First-principles data

| crystal | symmetry | system | theory | remark | barrier to splitting gaseous H2O in r2SCAN [eV] |
|---|---|---|---|---|---|
| Ti₂NbAl | No. 63 | (001) face | DFT-r2SCAN | on (001), with the saddle 0.70 eV below the gas | 0.00 |